{"formula": "methylated amorphous SiO2 (a model of SiOCH), with 2.8 Si-CH3 and 1.4 OH per nm², carrying the product of C-H* + RuO4 → C-(RuO4·H)*", "case": "reaction RuO2(OH)(μ-O)* + H2 → RuHO2(μ-O)* + H2O, 1.45 nm² cell, gas at 10 Pa", "xc": "transition-state theory on HSE06-D3(BJ)//r²SCAN+rVV10", "remark": "not checked against measurements; one patch of a glass that a learned potential made; the slab may have a lower form; with estimated vibrations", "log10[k(250 °C)/s⁻¹] for the adsorbed precursor state reacting": -2.0}